compound & space group & functional & remark & formation energy from the elements [eV atom⁻¹] \\
\hline
hexagonal Tl3BO3 & P63/m & DFT (PBEsol) & - & -1.33 \\
hexagonal Sr2PdCuP2 & P-6m2 & hybrid DFT (HSE06) & - & -1.03 \\
cubic ordered Zr0.5Ti0.5W2 & F-43m & hybrid DFT (HSE06) & doubtful: it includes the strain energy of another functional's geometry & -0.03 \\
orthorhombic CuRhF4 & Cmmm & rVV10 & - & -1.50 \\
orthorhombic CsSrI3 & Cmcm & DFT (r2SCAN) & - & -2.06 \\
rhombohedral Hf2WAl3 & R-3m & rev-vdW-DF2 & - & -0.38 \\
CaZnGa6 & P4/mmm & vdW-DF3-opt1 & doubtful: it includes the strain energy of another functional's geometry & -0.15 \\
monoclinic KCuH2 & C2/m & vdW-DF-cx & - & -0.19 \\
trigonal ScYN2 & P-3m1 & DFT (r2SCAN) & - & -2.07 \\
orthorhombic Zr2ZnN & Cmcm & vdW-DF3-opt1 & - & -1.20 \\
rhombohedral Y3AlAs4 & R3m & WC & - & -0.79 \\
PtAgIn6 & P-6m2 & DFT (PBEsol) & - & 0.01 \\